Calculated properties

We ran r2SCAN on tetragonal CaCo4Sn6 in I-42m and found that its net moment is 0.0 μB per atom.
We ran r2SCAN on tetragonal MnAuZn2 in I4/mmm and found that its net moment is 1.0 μB per atom.
When monoclinic NaAg2CeCl6 in P21/c is calculated with r2SCAN+U, the net moment is 0.1 μB per atom.
We ran r2SCAN+rVV10 on cubic Fr2NaEuI6 in Fm-3m and found that its net moment is 0.6 μB per atom.
When monoclinic MnFeF4 in P21/c is calculated with r2SCAN+U, the net moment is 0.0 μB per atom.
When orthorhombic LiSrLa3MnO8 in Amm2 is calculated with r2SCAN+U, the net moment is 0.0 μB per atom.
When orthorhombic PbCdMn2F8 in Cmmm is calculated with r2SCAN+U, the net moment is 0.0 μB per atom.
We ran r2SCAN on Mn3Pd4Pt in Cmmm and found that its net moment is 0.5 μB per atom.
We ran r2SCAN on orthorhombic Ag2V3SeS6 in Amm2 and found that its net moment is 0.0 μB per atom.
We ran r2SCAN on monoclinic Ag2CuGaF6 in P21/c and found that its net moment is 0.0 μB per atom.
When monoclinic BaMgCoF7 in P21/c is calculated with r2SCAN+U, the net moment is 0.0 μB per atom.
When orthorhombic PdCrO4 in Cmcm is calculated with r2SCAN, the net moment is 0.0 μB per atom.
We ran r2SCAN on orthorhombic VRh2Cu in Pmmn and found that its net moment is 0.0 μB per atom.
When tetragonal La2YCoBi in P4/mmm is calculated with r2SCAN+rVV10, the net moment is 0.0 μB per atom.
When tetragonal PdCrSbO6 in P42nm is calculated with r2SCAN+U, the net moment is 0.0 μB per atom.
We ran r2SCAN on hexagonal Y2Co3Ge in P63/mmc and found that its net moment is 0.6 μB per atom.
When hexagonal CeMgTl in P-62m is calculated with r2SCAN, the net moment is 0.0 μB per atom.
We ran r2SCAN on Ba8La4Cu12O27 in C2/m and found that its net moment is 0.0 μB per atom.
When Ba3U2PuO9 in C2/m is calculated with r2SCAN+U, the net moment is 0.5 μB per atom.
When orthorhombic V2NiPd3 in Pmm2 is calculated with r2SCAN, the net moment is 0.0 μB per atom.
When triclinic C28H24Co2N6O12 in P-1 is calculated with r2SCAN+rVV10, the net moment is 0.0 μB per atom.
When cubic Na6MnI2Br6 in Fm-3m is calculated with r2SCAN+U+rVV10, the net moment is 0.0 μB per atom.
We ran r2SCAN+rVV10 on monoclinic Cs3PaPu2Se6 in C2/m and found that its net moment is 1.0 μB per atom.
When Ni2ScSbO6 in R3 is calculated with r2SCAN+U, the net moment is 0.0 μB per atom.
When C14H14IMnO6 in P21 is calculated with r2SCAN+rVV10, the net moment is 0.0 μB per atom.
When rhombohedral Sc3ZrCo8 in R3m is calculated with r2SCAN, the net moment is 0.7 μB per atom.
We ran r2SCAN+rVV10 on rhombohedral AgCrTe2 in R3m and found that its net moment is 0.0 μB per atom.
When tetragonal MnAgAu2 in P4/mmm is calculated with r2SCAN, the net moment is 1.1 μB per atom.
We ran r2SCAN on Ta4Co4Si7 in I4/mmm and found that its net moment is 0.0 μB per atom.
We ran r2SCAN on orthorhombic MnPd5Au2 in Pbam and found that its net moment is 0.0 μB per atom.
We ran r2SCAN on orthorhombic Fe5Rh6Pt in Cmmm and found that its net moment is 1.9 μB per atom.
We ran r2SCAN on tetragonal YSc2Cu2 in P4/mbm and found that its net moment is 0.0 μB per atom.